DFT results

Calculations on triclinic MgCrVP2O10H2 (space group P-1) with r²SCAN+U yield a formation energy of -2.41 eV/atom.

With r2SCAN, we obtain for Mg2GaAl9 (space group P4/mmm) a formation energy of 0.03 eV/atom.

With r²SCAN+U+rVV10, we obtain for monoclinic thallium silver cobalt bromide (TlAgCo2Br6) (space group C2/c) a formation energy of -0.65 eV/atom.

With r²SCAN+rVV10, we obtain for triclinic C20H20Cl2N2O4 (space group P-1) a formation energy of -0.22 eV/atom.

Calculations on tetragonal francium lithium zinc telluride (FrLiZnTe2) (space group I-4m2) with r²SCAN+rVV10 yield a formation energy of -1.02 eV/atom.

Calculations on orthorhombic Cu2SiSe2S (space group Cmc21) with r2SCAN yield a formation energy of -0.40 eV/atom.

With r2SCAN, we obtain for monoclinic barium strontium cerium oxide (BaSrCe2O6) (space group P21/m) a formation energy of -3.42 eV/atom.

Calculations on rhombohedral manganese chromium vanadium telluride (MnCr2VTe6) (space group R3) with r²SCAN+rVV10 yield a formation energy of -0.45 eV/atom.

With r2SCAN, we obtain for monoclinic CaBiBF10 (space group P21/c) a formation energy of -2.90 eV/atom.

Calculations on orthorhombic potassium phosphide (KP5) (space group Pmc21) with r²SCAN+rVV10 yield a formation energy of -0.30 eV/atom.

With r2SCAN, we obtain for tetragonal Ti-Co-Ag compound Ti2CoAg (space group P4/mmm) a formation energy of -0.11 eV/atom.

With r2SCAN, we obtain for Na2HfTe3O12 (space group R-3m) a formation energy of -1.67 eV/atom.